Computed values

compound	space group	system	theory	remark	result
fluorinated m-ZrO2(-111), F areal density 18.0 × 10¹⁴ cm⁻²	-	ligand transfer F* + SiHCl(CH3)2 → Cl* + SiHF(CH3)2, which hands Cl to a top Zr atom (originally bonded to 5 F and 3 O), 1.33 nm² slab cell	RPBE//r²SCAN+rVV10	r2SCAN+rVV10 missed its lab check on barriers; a lower path may exist; includes a rearrangement after desorption; the starting site has a lower form; the surface is metastable, as it has a lower form	largest cumulative energy rise from any state to a later one on the reaction and desorption pathway 2.05 eV
zinc- and zirconium-codoped wurtzite AlN, with 8.33% and 8.33% of cation sites occupied, respectively	-	(0001) film, biaxial strain ε = +2%, one quasi-random cation arrangement in an Al40Zn4Zr4N48 cell	r²SCAN+rVV10	not checked against measurements	static dielectric constant in the c-plane, strain-clamped 9.20; ε∥(0) for E ∥ c at fixed strain 12.35
gaseous GaF3(CO)	-	name: carbonyltrifluorogallium	r²SCAN-D4//ωB97X-D3(BJ)	not checked against measurements	vertical IE 13.00 eV; VEA 0.47 eV; adiabatic electron affinity (EA_a) 1.99 eV; E(neutral) − E(anion) at the anion's equilibrium geometry 3.13 eV
3C-SiC	-	N_{C}-Vac_{C}, 3C polytype, charge 0, spin 1/2, about Cs symmetry, nucleus: Si with 3 C at 1.87 to 1.92 Å and 1 Si at 2.64 Å, with the most spin, mean of 2 alike	PBEsol on HSE06 geometries	the isotropic part lacks core polarization	isotropic hyperfine constant a(²⁹Si) -151 MHz; axial spin-dipolar term b of the ²⁹Si A-tensor (A∥ = a_iso + 2b) -20.2 MHz
HfO2	P42/nmc	Sn on Hf's site, with the pure elements as reservoirs	rev-vdW-DF2 with HSE06 band edges	not checked against measurements	midgap formation energy 5.94 eV; stable charge state q at midgap EF 0.00 e
bare Ru(0001)	-	reaction RuO4 → RuO3* + O* at a full inhibitor layer of pivalic acid (bound by tBuCOOH → C5H9O2* + ½ H2; 3.8 per nm²), less one molecule per cell,, 1.57 nm² cell	rev-vdW-DF2//r²SCAN+rVV10	not checked against measurements; other bonds change too	reaction energy before product desorption, relative to the separated reactants -4.77 eV
Cu	No. 225	B_{i}, lowest-energy site, B coordinated by 6 Cu, B from B2H6 with H2 released	r²SCAN+rVV10 on rescaled r²SCAN geometries	the same calculation in r2SCAN missed its lab check on heats of solution	solution energy without ZPE correction 1.79 eV; E_sol incl. r2SCAN ZPE 1.46 eV
amorphous SiO2 with 4.1×10¹⁴ OH/cm²	-	reaction O-H* + O-Zr(C5H5)(NMe2)2* → (O)2Zr(C5H5)(NMe2)* + HNMe2 (later ligand exchange; following O-H* + ZrCp(NMe2)3 → O-Zr(C5H5)(NMe2)2* + HNMe2; the grafted Zr is bonded to one O of the surface), in-plane supercell area 1.45 nm²	ωB97M-V//r²SCAN+rVV10	not checked against measurements; one patch of a glass that a learned potential made	net reaction energy to the desorbed, separated products 0.05 eV; ΔE(ads. products), pre-desorption reaction energy -0.59 eV; energy cost of desorbing the gaseous product from the surface 0.64 eV
bare Ir(111) surface	-	O atom (in O3Ru; bonded to Ru) of reacted RuO4 (split into O3Ru (on Ir) and O (on Ir)), at a coverage of 0.98/nm²	PBEsol ΔSCF on r²SCAN+rVV10 geometries	not checked against measurements; other products may be lower	O 1s binding energy shift relative to O bonded to Ru in gas-phase RuO4 (work function of the adsorbate-free surface added) -4.21 eV
gas-phase dissociative ionization e⁻ + GaMe(OiPr) → GaMe + OiPr⁺ (rearranged) + 2 e⁻	-	-	ωB97M-V//ωB97X-D3(BJ)	not checked against measurements	0 K thermochemical threshold energy 7.83 eV
diamond cubic Si	No. 227	Ti_{i}, charge +1, spin 3/2, about Td symmetry, nucleus: Si with 4 Si at 2.35 to 2.36 Å, 4.53 Å from the atom with the most spin, mean of 12 alike	r²SCAN on HSE06 geometries	-	spin density integrated over the atom's Voronoi cell 0.007 electrons
loss of H⁺ and H2O from [Ba(H2O)9]²⁺ to give [Ba(OH)(H2O)7]⁺ in aqueous solution	-	-	PBE0-D3(BJ)/SMD//B3LYP-D4 with no outer waters and a literature proton hydration energy	the same calculation in ωB97M-V/SMD missed its lab check; the method's mean absolute error on like measurements is 4.1 log units	acid dissociation exponent at 25 °C 16.3
hydroxyl-covered wurtzite-type ZnO(0001) bearing 5.6 bridge-bonded OH groups per square nanometer	-	C atom (in C5H7O2; bonded to 3 H and C; one of 2 alike) of reacted acetylacetone (enol) (split into C5H7O2 (on Zn) and H (on O)), at a coverage of 0.92/nm²	r²SCAN+rVV10	the slab has an unscreened polarization field; other products may be lower	C-H bond distance 1.09 Å; carbon–carbon bond length 1.51 Å; z coordinate relative to the highest non-hydrogen atom of the slab without adsorbate 2.1 Å
interstitial O2 molecule in amorphous In-Ga-Zn oxide (In:Ga:Zn = 3:1:1)	-	site by a void, relaxed structure for q = 0: triplet O2, zero metal coordination on each O	DD-PBE0	a learned potential made the glass; not checked against measurements, and a related check on crystals missed; one site in one model	effective correlation energy U_eff 0.06 eV
neodymium-doped HfO2 in the polar Pca2_1 phase, Nd on 6.25% of cation sites with compensating V_O on 1.56% of O sites	-	film orientation (001), biaxial strain -2%, alloy model: one Hf30Nd2O63 SQS, domain state: single, tensor axes: 1 = long axis, 3 = P direction from the fluorite reference	PBEsol	not checked against measurements	piezoelectric tensor component e33 -0.95 C/m2; piezoelectric tensor component e31 -0.83 C/m2; piezoelectric tensor component e32 -1.51 C/m2; piezoelectric tensor component e15 -0.02 C/m2; piezoelectric tensor component e24 0.79 C/m2
Si(NH2)3(OSiH3) + H3PO4 → Si(NH2)3(OP(O)(OH)2) + SiH3(OH) in water	-	undissociated solutes at 1 mol L⁻¹ in pure water, no explicit solvent molecules	PBE0-D3(BJ)/SMD//B3LYP-D4	checked against only a few measurements	Gibbs free energy of reaction at 25 °C -32.3 kJ mol⁻¹
perovskite SrTiO3 with 1 La for Sr and 1 N for O in 4 formula units	-	lowest arrangement found, stress-free, space group P1, pseudocubic axes a ≤ b ≤ c	PBEsol	not checked against measurements; omits the quantum motion that keeps real SrTiO3 non-polar; includes local shifts around the defects	average polar displacement of Ti along a 0.021 Å; mean Ti polar displacement along the b axis 0.045 Å; c component of the average Ti polar displacement 0.031 Å
shandite Ni3Sn2S2	-	crystal structure from r2SCAN	PBEsol + Boltzmann transport with a constant mean free path	not checked against measurements	transverse ordinary magnetoresistance Δρ/ρ0 (three-axis mean, B × mean free path = 100 T·nm) 2.5 %; transverse ordinary magnetoresistance Δρ/ρ0 (three-axis mean, B × mean free path = 1000 T·nm) 59 %; orbital Δρ∥/ρ0 averaged over three axes at Bℓ = 100 T·nm 1.9 %; orbital Δρ∥/ρ0 averaged over three axes at Bℓ = 1000 T·nm 27 %
LaCuGe2	No. 63	r²SCAN geometry, c < a < b setting	r²SCAN with spin–orbit coupling + Boltzmann transport with a constant relaxation time	the same calculation in r2SCAN missed its lab check on Hall coefficients for a constant mean free path; the mean Hall coefficient's sign depends on the scattering that is assumed; so anisotropic that a polycrystal's value can lie far from the mean	ordinary low-field Hall coefficient RH for B ∥ a at 295 K (negative for electrons) 0.948 ×10⁻¹⁰ m³/C; low-field Hall coefficient R0 for H ∥ b at T = 295 K 1.92 ×10⁻¹⁰ m³/C; ordinary weak-field Hall coefficient at 295 K with the field along the c axis (negative for electron-like carriers) -0.507 ×10⁻¹⁰ m³/C; orientationally averaged weak-field ordinary Hall coefficient at 295 K 0.787 ×10⁻¹⁰ m³/C
SiO2/Si(001) (model 2)	-	Si atom (bonded to 1 H at 1.49 Å and 3 Si at 2.36 to 2.39 Å; bonded to the added H; 2.5 Å into the Si from the interface) at a regular Si-Si bond with added 2 H (charge 0; 1.3 Å into the Si from the interface) in a stack	r²SCAN ΔSCF on HSE06 geometries	atoms' shifts narrowly missed their lab check; one small model of the interface; atoms move off their sites; the named bond stays whole, and another breaks; the frozen core made Si's shifts 12% too large in test molecules	Si 2p binding energy shift with respect to the same atom without the defect 0.11 eV
gas-phase dissociation AlMe2(OiPr)⁻ → AlMe2 + OiPr⁻	-	-	ωB97M-V//ωB97X-D3(BJ)	not checked against measurements; the ion is at best metastable	energy of dissociation at 0 K 3.23 eV
pseudomorphic Cu on Pt(111)	-	-	r²SCAN+rVV10	-	epitaxial strain vs. relaxed fcc (111) of the film material (tension > 0) 10.2 %
borophosphosilicate glass (Si28B6P4O75, B:P:Si = 3:2:14)	-	reaction Si-O + H2 → Si-H + H-O of one molecule with one Si-O bond, one bond selected for low product energy, r = 1.62 Å, CN(attacked Si) = 4 O, CN(leaving O) = 1 B + 1 Si, angle at the leaving atom 121°	PBE0-D3(BJ) on r²SCAN+rVV10 geometries	the same calculation in r2SCAN+rVV10 missed its lab check on reaction energies; the glass is a bond-switching model; other bonds change too; includes a lasting rearrangement of the glass	reaction energy ΔE referenced to the isolated molecule and the bare glass, negative if favorable 0.40 eV
BP	F-43m	inclusion of four hexagonally stacked layers on (111), both faces together, repeated every 50 Å	HSE06 on r²SCAN geometries	not checked against measurements	calculated reference band gap, defect-free bulk 1.959 eV